First-principles data

We ran vdW-DF2 on the neutral Co_Fe defect (14-fold site) in Fe3Co4Pt [I4/mmm, no. 139] (supercell size: 32 atoms) and found that its DOS near E_F (about ±0.4 eV) is 0.949 states/eV per atom, its spin polarization around the Fermi energy is -53.07 %, its total magnetization of the cell is 59.02 Bohr magnetons and its maximum local spin moment is 2.751 Bohr magnetons.